Mo2WNbS8 (Pmm2) / PBE+D3(BJ) / mixing energy relative to WMoS4 and NbMoS4 in the Pmma structure: 1.332 meV/atom